{"compound": "Ga3AsS3", "space_group": "Cm", "method": "r2SCAN+rVV10", "incompressibility [GPa]": 48}
{"compound": "RhSbSe", "space_group": "Pmn21", "method": "r2SCAN meta-GGA", "mass density [g/cm^3]": 8.09, "energy above the lowest-energy combination of other phases [meV per atom]": 13, "E_coh [eV per atom]": 4.13, "DOS at the Fermi level [per eV per atom]": 0.06, "lab value": "RhSbSe (pyrite-type derivative): density = 8.56 g/cm³ (298 K, ordered, X-ray density)"}
{"compound": "ordered Mg0.5Zn0.5Cl2", "space_group": "P21/c", "system": "(011) slab", "method": "r2SCAN meta-GGA", "ionization potential [eV]": 8.10}
{"compound": "LiPd2Be15", "space_group": "P3m1", "method": "r2SCAN meta-GGA", "electrical resistivity of a square nanowire 8 nm wide at room temperature (r2SCAN, with any SOC correction) [micro-ohm cm]": 34.4, "Drude relaxation time at room temperature (r2SCAN, with any spin-orbit correction) [fs]": 22.3, "Ziman resistivity ρe-ph at T = 77 K (r²SCAN plus SOC correction, if any) [micro-ohm cm]": 0.95, "plasma frequency (r2SCAN, with any SOC correction) [eV]": 3.16, "temperature coefficient of the phonon-limited resistivity at room temperature [% per K]": 0.512, "resistivity anisotropy ρ_max/ρ_min (r2SCAN, with any spin-orbit correction)": 5.43}